Computed values

crystal	space group	case	functional	result
Sn3Cd4S2Te5	Cm, no. 8	constrained to the Pb4Sn3S2Te5 lattice	PBEsol	mean nearest-neighbour distance 2.769 Å; ⟨d_NN⟩ (Cd site, 6-fold coordination) 3.106 Å
V3NbMn2	P4/mmm	-	PBEsol	crystallographic density D_x 7.713 g/cm³; mean nearest-neighbour distance 2.502 Å; lattice parameter a 2.878 Å; unit cell dimension c 9.245 Å; ⟨d_NN⟩ (Mn site, 14-fold coordination) 2.664 Å